compound	space group	system	functional	remark	result
second intermediate in the aqueous oxidation of the Ge-Si bond of GeHF2-SiH3 (a cluster model of SiGe) by H2O2	-	3 further explicit waters, etchant at 1 mol/L, multistep oxidation; at this point: with the bond broken and nothing in its place	ωB97M-V/SMD//B3LYP-D4	-	intrinsic atomic orbital charge on the central Ge 0.62 e; intrinsic atomic orbital charge on the leaving Si 1.03 e
HfZrO4	Pc	F on O's site, an ordered alloy, in its lowest form at each charge	HSE06	not checked against measurements	change in formation energy at a hydrostatic volume change of -1.5% (charge +1, Fermi level at the valence band top) 12 meV; change in formation energy at a hydrostatic volume change of +1.5% (charge +1, Fermi level at the valence band top) -17 meV; change in formation energy at -2% biaxial strain in the (001) plane (charge +1, Fermi level at the valence band top) 24 meV; change in formation energy at +2% biaxial strain in the (001) plane (charge +1, Fermi level at the valence band top) -38 meV; change in formation energy at -1% strain under uniaxial stress along [100] (charge +1, Fermi level at the valence band top) 26 meV; change in formation energy at +1% strain under uniaxial stress along [100] (charge +1, Fermi level at the valence band top) -25 meV